LAK on r²SCAN geometries gives a Ga atom (neighbours O at 1.84, 1.90 and 1.91 Å; nearest metal In at 3.06 Å; 2.83 Å from the defect) with the most spin in its sphere at an O vacancy holding one H (charge 0; as H on metal; the missing O was bonded to 1 In and 2 Ga; nearest metals Ga at 1.8 Å, In at 2.1 Å, Ga at 2.8 Å, In at 3.5 Å and Ga at 3.7 Å) in amorphous In-Ga oxide (In:Ga = 1:1) (remark: not checked against measurements; a learned potential made the glass; it may ionize in a larger cell; the isotropic part lacks core polarization; this form is never the stable one in HSE06) a Ga-69 isotropic HFCC of 3784 MHz, a principal hyperfine parameter A_ii(⁶⁹Ga), smallest by absolute value of 3698 MHz, a ⁶⁹Ga hyperfine tensor eigenvalue of second-largest magnitude of 3701 MHz and a principal value of A(⁶⁹Ga) with the largest magnitude of 3952 MHz.
r²SCAN predicts that a Ga atom (neighbours O at 1.84, 1.85 and 1.87 Å; nearest metal In at 2.89 Å; 1.88 Å from the defect) with the most spin in its sphere at an O vacancy with one H 3.4 Å away (charge 0; as H on metal; the missing O was bonded to 2 In and 2 Ga; the metals nearest to the vacant site are Ga at 1.9 Å, In at 2.0 Å, Zn at 2.2 Å, Ga at 2.9 Å and Zn at 3.7 Å) in a-InGaZnO (In:Ga:Zn = 3:2:1) (remark: not checked against measurements; a learned potential made the glass; this method's Ga and In couplings were 30 to 70% too small in two measured radicals; the isotropic part lacks core polarization; this form is never the stable one in HSE06) has a Ga-69 isotropic HFCC of 1393 MHz, a principal hyperfine parameter A_ii(⁶⁹Ga), smallest by absolute value of 1336 MHz, a ⁶⁹Ga hyperfine tensor eigenvalue of second-largest magnitude of 1340 MHz and a principal value of A(⁶⁹Ga) with the largest magnitude of 1502 MHz.
r²SCAN gives a Ga atom (neighbours O at 1.82, 1.86 and 1.88 Å; nearest metal Ga at 2.67 Å; 2.57 Å from the defect) with the most spin in its sphere at an O vacancy holding one H (charge 0; as H on metal; the missing O was bonded to 2 Ga and 1 Zn; nearest metals Ga at 1.8 Å, Zn at 2.0 Å, Ga at 2.2 Å, Ga at 2.6 Å and Ga at 2.8 Å) in amorphous Ga-Zn mixed oxide with a molar Ga-to-Zn ratio of 5:1 (remark: not checked against measurements; a learned potential made the glass; it may ionize in a larger cell; this method's Ga and In couplings were 30 to 70% too small in two measured radicals; the isotropic part lacks core polarization; this form is never the stable one in HSE06) a Ga-69 isotropic HFCC of 1777 MHz, a principal hyperfine parameter A_ii(⁶⁹Ga), smallest by absolute value of 1716 MHz, a ⁶⁹Ga hyperfine tensor eigenvalue of second-largest magnitude of 1718 MHz and a principal value of A(⁶⁹Ga) with the largest magnitude of 1896 MHz.
r²SCAN gives the metal with the most spin at an O vacancy holding one H (charge 0; with one electron trapped on metals) in InGaZnO4 (amorphous, low density, 4.75 g/cm³) (remark: not checked against measurements; a learned potential made the glass; this method's Ga and In couplings were 30 to 70% too small in two measured radicals; the isotropic part lacks core polarization; such forms are almost never the stable ones; most sites may ionize in a larger cell) a mean isotropic ⁶⁹Ga HFC over 5 sites where that is Ga of 2512 MHz, an isotropic ⁶⁹Ga hyperfine coupling, lowest of 5 sites where that is Ga of 1666 MHz, a maximum isotropic hyperfine coupling constant of ⁶⁹Ga over 5 sites where that is Ga of 4288 MHz and a ⁶⁹Ga isotropic hyperfine constant a_iso, 1σ over 5 sites where that metal is Ga of 1045 MHz.
HSE06 on r²SCAN geometries predicts that a Ga atom (neighbours O at 1.84, 1.84, 1.85 and 1.95 Å; H at 1.96 Å; nearest metal Zn at 2.84 Å; 1.96 Å from the defect) at an O vacancy with one H 2.5 Å away (charge 0; as H on metal; the missing O was bonded to 1 Ga and 2 Zn; the metals nearest to the vacant site are Ga at 1.6 Å, Zn at 1.7 Å, Zn at 2.3 Å, Ga at 3.2 Å and Ga at 3.4 Å) in amorphous Ga-Zn mixed oxide with a molar Ga-to-Zn ratio of 1:1 (remark: not checked against measurements; a learned potential made the glass; this method's Ga and In couplings were 30 to 70% too small in two measured radicals; the isotropic part lacks core polarization; this form is never the stable one in HSE06) has a Ga-69 isotropic HFCC of -19.6 MHz, a principal hyperfine parameter A_ii(⁶⁹Ga), smallest by absolute value of -15.3 MHz, a ⁶⁹Ga hyperfine tensor eigenvalue of second-largest magnitude of -21.5 MHz and a principal value of A(⁶⁹Ga) with the largest magnitude of -22.2 MHz.
LAK on r²SCAN geometries gives a Ga atom (neighbours O at 1.84, 1.92, 1.92 and 2.13 Å; H at 1.70 Å; nearest metal Zn at 3.08 Å; 1.69 Å from the defect) at an O vacancy holding one H (charge 0; as H on metal; the missing O was bonded to 1 In, 1 Ga and 1 Zn; nearest metals Ga at 1.7 Å, Zn at 1.9 Å, In at 2.5 Å, In at 3.7 Å and In at 3.9 Å) in amorphous In-Ga-Zn oxide (In:Ga:Zn = 2:1:1) (remark: not checked against measurements; a learned potential made the glass; it may ionize in a larger cell; the isotropic part lacks core polarization; this form is never the stable one in HSE06) a Ga-69 isotropic HFCC of 250 MHz, a principal hyperfine parameter A_ii(⁶⁹Ga), smallest by absolute value of 238 MHz, a ⁶⁹Ga hyperfine tensor eigenvalue of second-largest magnitude of 238 MHz and a principal value of A(⁶⁹Ga) with the largest magnitude of 275 MHz.